Calculated properties

According to HSE06, the (112̄0) Ni₅Cu surface in P6̄m2 (3.7 Å thick film) (remark: doubtful: it includes the strain energy of another functional's geometry) has a surface energy of 1.6 J/m2.
According to PBEsol, the (110) surface of TaW2Mo8 in C2/m (4.1 Å film) has a surface energy of 3.4 J/m2.